{"compound": "GaSb", "space_group": "F-43m", "system": "in tension along [211], other stresses relaxed", "method": "r2SCAN meta-GGA", "shortest interatomic distance d(Ga–Sb) at the highest stress for pairs that were neighbours before straining [Å]": 2.65, "longest Ga-Sb distance at maximum stress among pairs that are neighbours in the undeformed lattice [Å]": 3.04}